Computed values

r²SCAN predicts that Ti5NbGa4 (P4/mmm) has an average net Bader charge per Ti atom of 0.97 e, an average net Bader charge per Nb atom of -0.61 e and an average net Bader charge per Ga atom of -1.06 e.